HSE06 + SOC gives conduction-band electrons in Ba<sub>2</sub>Ca<sub>2</sub>BiSbS (space group I4mm) a highest power factor over relaxation time (300 K) of 2.7 ×10¹⁰ W/(m K² s), a highest power factor over relaxation time (600 K) of 7.2 ×10¹⁰ W/(m K² s) and a highest power factor over relaxation time (900 K) of 13 ×10¹⁰ W/(m K² s).

r²SCAN + SOC predicts that valence-band holes in BaAg<sub>2</sub>TiF<sub>8</sub> (space group P2/m) (remark: The holes are so heavy that they may hop rather than move in bands, which the calculation assumes) has a highest power factor over relaxation time (300 K) of 7.8 ×10¹⁰ W/(m K² s), a highest power factor over relaxation time (600 K) of 5.4 ×10¹⁰ W/(m K² s) and a highest power factor over relaxation time (900 K) of 4.0 ×10¹⁰ W/(m K² s).

HSE06 + SOC predicts that valence-band holes in Li<sub>3</sub>RhH<sub>4</sub> (space group Cmcm) has a highest power factor over relaxation time (300 K) of 63 ×10¹⁰ W/(m K² s), a highest power factor over relaxation time (600 K) of 110 ×10¹⁰ W/(m K² s) and a highest power factor over relaxation time (900 K) of 130 ×10¹⁰ W/(m K² s).

HSE06 + SOC gives electrons in TlScSe2 (space group R-3m) a highest power factor over relaxation time (300 K) of 14 ×10¹⁰ W/(m K² s), a highest power factor over relaxation time (600 K) of 37 ×10¹⁰ W/(m K² s) and a highest power factor over relaxation time (900 K) of 64 ×10¹⁰ W/(m K² s).

r²SCAN + SOC gives valence-band holes in Zn<sub>2</sub>GeSiAs<sub>4</sub> (space group I-4) (remark: The undoped crystal's own electrons and holes change the coefficient by 10 μV/K or more up to 10¹⁸ per cm³ at 900 K, and the second set's often at heavier doping and lower temperature too. Those values hang on the gap, and on giving electrons and holes the same relaxation time. r2SCAN usually makes a gap too narrow. HSE06 gives these bands a gap of 1.34 eV) a highest power factor over relaxation time (300 K) of 9.1 ×10¹⁰ W/(m K² s), a highest power factor over relaxation time (600 K) of 33 ×10¹⁰ W/(m K² s) and a highest power factor over relaxation time (900 K) of 64 ×10¹⁰ W/(m K² s).

r²SCAN + SOC predicts that valence-band holes in BaSr<sub>2</sub>Bi<sub>2</sub> (space group P-3m1) (remark: The undoped crystal's own electrons and holes change the coefficient by 10 μV/K or more up to 10¹⁸ per cm³ at 900 K, and the second set's often at heavier doping and lower temperature too. Those values hang on the gap, and on giving electrons and holes the same relaxation time. r2SCAN usually makes a gap too narrow. HSE06 gives these bands a gap of 1.01 eV) has a highest power factor over relaxation time (with a coefficient of at least 100 microvolt per K, 300 K) of 5.4 ×10¹⁰ W/(m K² s).

HSE06 + SOC gives conduction-band electrons in SrGeO<sub>3</sub> (strontium germanate) (space group C2/c) a highest power factor over relaxation time (300 K) of 2.7 ×10¹⁰ W/(m K² s), a highest power factor over relaxation time (600 K) of 7.4 ×10¹⁰ W/(m K² s) and a highest power factor over relaxation time (900 K) of 13 ×10¹⁰ W/(m K² s).

r²SCAN + SOC predicts that valence-band holes in RbScS<sub>2</sub> (space group R-3m) has a highest power factor over relaxation time (300 K) of 11 ×10¹⁰ W/(m K² s), a highest power factor over relaxation time (600 K) of 24 ×10¹⁰ W/(m K² s) and a highest power factor over relaxation time (900 K) of 38 ×10¹⁰ W/(m K² s).